According to r2SCAN ΔSCF, the Be–F complex (Be_Si–F_i) in 4H-SiC (4H polytype, charge -1, on the Si site with 4 C at 1.89 to 1.90 Å, atom: F with 1 C at 1.46 Å and 1 Be at 1.54 Å, part of the defect) (remark: such values missed their lab check, which had only other elements) has a F 1s core-level binding energy shift relative to substitutional F on the C site in charge state +1 of -1.27 eV, an initial-state component of the F 1s XPS chemical shift, referenced to fluorine substituting for carbon in the +1 charge state of -1.32 eV and a final-state contribution to the F 1s core-level shift relative to F on the C site in charge state +1 of 0.05 eV.
At the PBEsol ΔSCF on r2SCAN+rVV10 geometries level, an N atom (in C6H19N3OTa; bonded to 2 C and Ta, and to Ga of the surface) of the adsorbed product of the step O-Ta(NMe2)4* + H2O → O-Ta(NMe2)3(OH)* + HNMe2 (earlier: Ta(NMe2)5 binds at O-H and loses NMe2 as HNMe2) on amorphous InGaZnO4 with 6.9 OH per nm² (coverage 0.86 per nm²) (remark: not checked against measurements; one small patch, and a learned potential made the glass; the surface is metastable, as it has a lower form; the product may have lower forms) shows a core-level N 1s binding-energy shift relative to N bonded to 2 C and Ta in gaseous Ta(NMe2)5, a mean over 5 such atoms of 0.25 eV.
According to r2SCAN on HSE06 geometries, the Ge–Li complex (Ge_Si–Li_i) in low quartz (SiO2) (charge 0, spin 1/2, about C1 symmetry, nucleus: O with 1 Si at 1.60 Å and 1 Ge at 1.78 Å, 1.78 Å from the atom with the most spin) (remark: this charge is never the stable one) has a ¹⁷O nuclear quadrupole coupling e²Qq/h of -5.50 MHz and a net unpaired spin inside the atomic Voronoi polyhedron of 0.069 electrons.
At the harmonic transition-state theory on r2SCAN+rVV10//rev-vdW-DF2 level, the reaction AlH(CH3)Cl* → Al(CH3)Cl* + H* on Al/Ru-terminated RuAl(110) (remark: the same calculation in rev-vdW-DF2 missed its lab check on barriers; the slab's lower magnetic state isn't used) shows a log10 of the forward rate coefficient in s⁻¹ at 200 °C of 13.0, a log10 of the forward rate coefficient in s⁻¹ at 300 °C of 13.1, a log10 of the forward rate coefficient in s⁻¹ at 400 °C of 13.1, a common logarithm of the rate constant of the back reaction in s⁻¹ per site, at 300 °C and unit coverages of 12.7 and a log₁₀ of the surface reaction probability per collision from the gas phase at 300 °C of 0.0.
According to r2SCAN on r2SCAN+rVV10 geometries, an O atom (bonded to Si of the surface) of reacted O2 (split into O (on N) and O (on Si)) on amorphous Si2N2O slab with 1.7 NH2/nm², 3.4 OH/nm² and 3.4 NH/nm² on its surface (surface concentration Γ = 0.85 nm⁻²) (remark: one small patch, and a learned potential made the glass; the surface is metastable, as it has a lower form; other products may be lower; less sure, as electrons probably drifted into a level that the hole pulls down) has a final-state Bader charge of O, including the core-hole charge of -0.71 e and a number of electrons gained by the adsorbate on core-hole formation from Bader analysis, which overestimates the charge transfer of 0.63.
At the ωB97M-V/C-PCM//B3LYP-D4 level, aqueous F⁻-induced Si–Si bond cleavage in SiF3–SiF3, a cluster model for silicon (3 extra explicit H2O, [etchant] = 1 M, associative pathway) (remark: this method missed its lab check) shows a G(INT4) − G(separated reactants), bond broken, new group on the center, 25 °C of -41.1 kJ mol⁻¹ and a product-complex free energy at 25 °C, referenced to the free reactants of -177.6 kJ mol⁻¹.
According to rev-vdW-DF2//r2SCAN+rVV10, the reaction SiH2Cl2(g) → SiH2Cl* + Cl* (dissociative adsorption) at two neighbouring rebonded atoms at a step's foot (bare Si and bare Si) on otherwise H-covered Si(001)-2×1 with rebonded SB steps (4.73 nm² cell) (remark: not checked against measurements) has an adsorption energy of the reactant before it reacts (negative values mean binding) of -0.38 eV and a product energy referenced to the separated reactants of -2.57 eV.
According to optB88-vdW//rev-vdW-DF2, the reaction Ru(acac)3(g) + 15/2 O2(g) → Ru(s) + 6 CO2(g) + 9 CO(g) + 21/2 H2(g) (acac: acetylacetonate) (remark: this method missed its lab check, putting depositions too far uphill) has an electronic energy change of the reaction, ΔE of -17.28 eV, a Gibbs free energy change at 200 °C for gaseous reactants and products each at 1 bar of -30.82 eV, a Gibbs free energy change at 300 °C for gaseous reactants and products each at 1 bar of -33.13 eV and a Gibbs free energy change at 400 °C for gaseous reactants and products each at 1 bar of -35.46 eV.
At the HSE06 on r2SCAN+rVV10 geometries level, Zn/Sn co-doped rocksalt AlN with 25% Zn and 25% Sn on the cation sites (fully relaxed Al24Zn12Sn12N48 supercell, one special quasi-random structure) (remark: the same calculation in r2SCAN+rVV10 missed its lab check) shows a ΔE relative to wurtzite of 456.2 meV per formula unit.
At the r2SCAN+rVV10 level, Cu/Pt(111) (single adatom, 1.5% biaxial compression) (remark: not checked against measurements; the program warned about an electronic state) shows a ΔE_hop, easy direction of 0.183 eV.
At the r2SCAN level, an O dopant on a F site (OF) in CaF2 in Fm-3m (total spin moment of 1 μB in the 0 charge state and 0 μB in the -1 charge state) (remark: the carrier changes its orbital on the way; from an extrapolated curve; such barriers missed their lab check, and real ones can be far lower) shows a classical h⁺ capture barrier (CCD curve crossing, q_initial = -1) of 0.22 eV.
According to r2SCAN, an In atom (bonded to 6 O; 2.71 Å from the defect) at interstitial H (charge +1; as a hydroxyl; nearest metals In at 2.6 Å, In at 2.7 Å, In at 2.7 Å, Ga at 2.8 Å and In at 3.0 Å) in amorphous In-Ga-Zn oxide (In:Ga:Zn = 3:2:1) (remark: such values missed their lab check, which had only other elements; a learned potential made the glass; the sign means little, as η is near 1) has a ¹¹⁵In nuclear quadrupole coupling constant (C_Q) of -206 MHz and a η (EFG) of 0.99.
According to rev-vdW-DF2, an ordered monolayer of the phosphonic acid C6H2F5O3P (R-PO(OH)2 → RPO3H* + ½ H2, R = pentafluorophenyl) on bare Ir(111) (3.93 molecules per nm², 2 per cell) (remark: not checked against measurements) has a substrate work function before coating of 5.79 eV.
According to PBEsol on r2SCAN geometries, dissolved Pt in MoN in Pnma (rich limits set by the pure elements or spontaneous vacancies, ignoring other compounds) (remark: not checked against measurements; the perfect host can distort, which makes this less sure; this route is in doubt) has a Q_int (equilibrium, Mo-rich, from the most stable site) of 7.00 eV and a Q_int (equilibrium, N-rich, from the most stable site) of 8.07 eV.
According to r2SCAN molecular dynamics, the recoil ejection of S from the surface of monolayer of MoS2, then modified (S replaced by 2 O: 2.9 per nm²) (primary knock-on atom S, 2.17 Å deeper than the outermost atom, 4 S–Mo bonds to the slab, directed along the normal toward vacuum, 1.40 nm² cell, 0 K) (remark: not checked against measurements; it passes close to another atom) has a threshold recoil energy E_th of 7.56 eV and a threshold recoil energy normalized to the frozen-atom removal energy of 1.31.
According to HSE06, the Al–Si complex (AlLa–SiLa) in hexagonal La2O3 (lowest-energy structure taken separately for each charge) (remark: depends on the cell's size; not checked against measurements) has a ΔE_f (q = -1, E_F = E_VBM) at a hydrostatic volume change ΔV/V_0 = -1.5% of 28 meV, a ΔE_f (q = -1, E_F = E_VBM) at a hydrostatic volume change ΔV/V_0 = +1.5% of -86 meV, a strain-induced shift in formation energy under -2% in-plane biaxial strain on (001), q = -1, E_F = E_VBM of -469 meV, a strain-induced shift in formation energy under +2% in-plane biaxial strain on (001), q = -1, E_F = E_VBM of -24 meV, a formation energy at -1% strain under [100] uniaxial stress relative to the unstrained crystal, charge state -1, energetically most favourable orientation, Fermi level at the valence band maximum of -111 meV and a formation energy at +1% strain under [100] uniaxial stress relative to the unstrained crystal, charge state -1, energetically most favourable orientation, Fermi level at the valence band maximum of -25 meV.
According to HISS, an O vacancy defect near the polar-face SiO2/4H-SiC interface, model no. 4 (3.3 Å into the amorphous SiO2 from interface 1, the Si face, (0001), of 4H-SiC against SiO2, total charge 0, reaction: Si-Si + a free H atom → Si• + H-Si, or a bridge of H) (remark: one path at one site in one model; may include a change elsewhere in the stack; the start is hardly a minimum; not checked against measurements) has an IS energy w.r.t. neutral site + H atom at infinite separation of 0.03 eV.
According to harmonic transition-state theory on RPBE//rev-vdW-DF2, the reaction AlI2* + CuCl* → AlClI2* + Cu* on Al/Cu-terminated η2-CuAl(001) (axes b < c < a) has a base-10 logarithm of the per-site forward rate constant in s⁻¹ at 200 °C and unit coverages of 8.9, a base-10 logarithm of the per-site forward rate constant in s⁻¹ at 300 °C and unit coverages of 9.6, a base-10 logarithm of the per-site forward rate constant in s⁻¹ at 400 °C and unit coverages of 10.0 and a common logarithm of the rate constant of the back reaction in s⁻¹ per site, at 300 °C and unit coverages of 10.3.
According to r2SCAN, the P–Y complex (PGe–YGe) in alpha-quartz GeO2 in P3_121 (defect charge of 0) (remark: such values missed their lab check) has an initial-state O 1s BE shift vs. pristine bulk (one atom, 3.0 Å from defect center) of 0.79 eV, an initial-state O 1s BE shift vs. pristine bulk (one atom, 3.4 Å from defect center) of -1.52 eV, an initial-state Ge 2p BE shift vs. pristine bulk (one atom, 3.4 Å from defect center) of 0.56 eV, an initial-state Ge 2p BE shift vs. pristine bulk (one atom, 3.9 Å from defect center) of 0.46 eV, an initial-state Ge 2p BE shift vs. pristine bulk (one atom, 4.1 Å from defect center) of -0.53 eV and an initial-state Ge 2p BE shift vs. pristine bulk (one atom, 4.3 Å from defect center) of -0.64 eV.
At the r2SCAN ΔSCF on r2SCAN+rVV10 geometries level, an N atom (in C12H30MoN4; bonded to 2 C and Mo) of reacted Mo(NtBu)2(NMe2)2 (split into C10H24MoN3 (on W) and C2H6N (on W)) on bare W(110) (coverage 0.67 per nm²) (remark: not checked against measurements; other products may be lower) shows a core-level N 1s binding-energy shift (relative to N bonded to 2 C and Mo in gaseous Mo(NtBu)2(NMe2)2, after adding the adsorbate-free surface's work function) of -0.40 eV, an initial-state part of the N 1s shift (relative to N bonded to 2 C and Mo in gaseous Mo(NtBu)2(NMe2)2, after adding the adsorbate-free surface's work function) of 1.59 eV and a final-state (screening) part of the N 1s shift (relative to N bonded to 2 C and Mo in gaseous Mo(NtBu)2(NMe2)2, after adding the adsorbate-free surface's work function) of -1.99 eV.
At the HSE06 ΔSCF on r2SCAN geometries level, an In atom (neighbours O at 2.05, 2.06, 2.13, 2.24 and 2.25 Å; nearest metal In at 3.10 Å; 3.58 Å from the defect) at an O vacancy (charge +2; the missing O was bonded to 2 In and 1 Ga; nearest metals Ga at 1.3 Å, In at 2.4 Å, In at 2.5 Å, Zn at 2.9 Å and In at 3.3 Å) in amorphous oxide with a metal composition of In:Ga:Zn = 10:1:1 (remark: not checked against measurements; a learned potential made the glass; includes a lasting rearrangement of the glass; without the cell's charged background, about 0.2 eV higher per unit of positive charge) shows a XPS chemical shift ΔE_b of the In 3d level relative to its mean in the defect-free film of -0.19 eV.
At the rev-vdW-DF2 level, Cu(CH3CH(CH2)CH3) adsorbed on Al/Cu-terminated θ-CuAl2(101) (remark: a bond is so stretched that an adsorbate may be little more than its pieces) shows a net adsorbate charge (Bader partitioning of the electron density) of -1.45 e, an adsorbate-induced work function change, one adsorbate per 1.41 nm² of -0.31 eV and a highest harmonic vibrational frequency of the adsorbate of 3001 cm^-1.
At the r2SCAN+rVV10//rev-vdW-DF2 level, CoCp(CO)2 adsorbed on Co/Si-terminated CoSi(100) precovered with 1.9 (Cp) per nm² (surface cell area 1.56 nm²) (remark: the same calculation in rev-vdW-DF2 missed its lab check on clean surfaces; the energy of spin polarization is rev-vdW-DF2's; an adsorbed state may be short-lived; the slab's lower magnetic state isn't used) shows an adsorption energy E_ads (negative = bound) of -2.32 eV and an adsorption energy relative to that on the clean surface (positive = destabilized) of 0.17 eV.
At the B3LYP-D4/C-PCM level, the transition state in the aqueous cleavage of the Ti-N bond of TiF3-NH2 (a cluster model of the oxidised surface of a nitride of Ti) by water (3 further explicit waters, in pure water, hydrolysis; at this point: Ti-N breaks) shows a d(Ti–N) for the bond to the leaving group of 2.994 Å and a magnitude of the imaginary vibrational frequency of 168 cm^-1.
According to r2SCAN, a Zn atom (bonded to 5 O; 3.60 Å from the defect) at interstitial H (charge +1; as a hydroxyl; nearest metals Zn at 2.5 Å, Zn at 2.5 Å, Zn at 2.7 Å, Zn at 2.7 Å and In at 2.8 Å) in amorphous In-Zn mixed oxide with a molar In-to-Zn ratio of 1:2 (remark: not checked against measurements; a learned potential made the glass; without the cell's charged background, about 0.2 eV higher per unit of positive charge; with the core hole its sign may differ) has an initial-state ΔBE(Zn 1s) vs. the Zn mean in the defect-free film of -0.55 eV and a ΔE_B(Zn 1s, initial state) with respect to the same site in the defect-free cell of -0.02 eV.
At the HSE06 level, a Mn dopant on a Hf site (MnHf) in HfZrO4 in Pc (polar orthorhombic phase, Hf and Zr in alternate (001) planes, charge -1, spin 2, about C1 symmetry, nucleus: O with 2 Zr at 2.07 to 2.17 Å, 1 Hf at 2.15 Å and 1 Mn at 2.44 Å, 2.44 Å from the atom with the most spin) shows a site-projected net spin of p character (PAW sphere) of 0.024 electrons.
According to DLPNO-CCSD(T)/CBS//B3LYP-D4 plus ωB97M-V/SMD solvation, the aqueous oxidation of the Al-P bond of Al(OH)2(H2O)-PH2 (a cluster model of AlP) by H2O2 (3 further explicit waters, etchant at 1 mol/L, an alternative to the lowest path found, multistep oxidation) (remark: this method missed its lab check; the metal has fewer neighbors than in many solids, so may react far more easily than its film; the metal may hold too few waters; ωB97M-V's barriers on metals are below measured ones) has a Gibbs energy of activation at 25 °C taken as the largest increase from the reactants or any preceding minimum of 60.3 kJ mol⁻¹.
At the r2SCAN level, C on O's site next to Ti on Zr's site in monoclinic ZrO2 in P21/c (charge +4, at a 3-fold site of O, C1 symmetry, local vibrational mode: the highest of 2, mainly a stretch of O-C) (remark: its lab check passed, but had no case like this; the structure may be metastable in r2SCAN) shows a harmonic vibrational frequency shift on substituting ¹³C for the defect's ¹²C of -34.4 cm^-1 and a change in harmonic vibrational frequency on ¹⁸O labelling of one ¹⁶O lying 1.26 Å from the C of the defect of -30.8 cm^-1.
According to HSE06 ΔSCF on r2SCAN geometries, a Ga atom (neighbours O at 1.82, 1.84, 1.86 and 1.90 Å; nearest metal Ga at 3.02 Å; 2.58 Å from the defect) at interstitial H (charge +1; as a hydroxyl; nearest metals Ga at 2.4 Å, Zn at 2.5 Å, Ga at 2.5 Å, Ga at 2.6 Å and Zn at 3.3 Å) in amorphous Ga-Zn mixed oxide with a molar Ga-to-Zn ratio of 2:1 (remark: not checked against measurements; a learned potential made the glass; without the cell's charged background, about 0.2 eV higher per unit of positive charge) has a XPS chemical shift ΔE_b of the Ga 2p level relative to its mean in the defect-free film of 0.77 eV.
According to r2SCAN ΔSCF on r2SCAN+rVV10 geometries, a C atom (in C11H19O2; bonded to 4 C; one of 2 alike) of reacted 2,2,6,6-tetramethyl-3,5-heptanedione (enol) (split into C11H19O2 (on Cu) and H (on O)) on pristine Cu2O (111) facet (surface concentration Γ = 0.81 nm⁻²) (remark: not checked against measurements; another termination may be more stable; the surface is metastable, as it has a lower form; includes a rearrangement of the slab; other products may be lower) has a core-level C 1s binding-energy shift (relative to C bonded to 4 C in gaseous Hthd, a mean over 2 such atoms) of -0.26 eV, an initial-state part of the C 1s shift (relative to C bonded to 4 C in gaseous Hthd, a mean over 2 such atoms) of 0.99 eV and a final-state (screening) part of the C 1s shift (relative to C bonded to 4 C in gaseous Hthd, a mean over 2 such atoms) of -1.25 eV.
According to LC-ωPBE-D3(BJ)/SMD//B3LYP-D4, the aqueous cleavage of the Si-O bond of Si(OH)3-OTi(OH)3 (a cluster model of a silicate of Ti) by HF with H3O⁺ (3 further explicit waters, etchant at 1 mol/L, its parts already together, associative path) (remark: this method missed its lab check; includes the metal's uptake of water; the metal may hold too few waters; forms with a further bridge, which can be much lower, were left out) has a relative Gibbs energy of the pre-reactive complex (25 °C, separated reactants as zero) of -20.7 kJ mol⁻¹, a ΔG‡(TS1) vs. separated reactants (Si–F formation + H transfer, 25 °C) of 13.1 kJ mol⁻¹, a G_rel of the intermediate (adduct, 25 °C, separated reactants as reference) of -24.8 kJ mol⁻¹, a ΔG‡(TS2) with respect to the separated reactants for Si–O bond scission at 25 °C of -0.2 kJ mol⁻¹ and a product-complex free energy at 25 °C, referenced to the free reactants of -18.4 kJ mol⁻¹.
At the HSE06 level, an N dangling bond backed by two Si in which S replaces the N, near the interface of Si3N4 on Si(001) (4.1 Å from interface 2 on the amorphous Si3N4 side) (remark: one site in one model; shallow levels aren't counted) shows a charge state stable for all Fermi levels in the Si band gap of 0.00 e.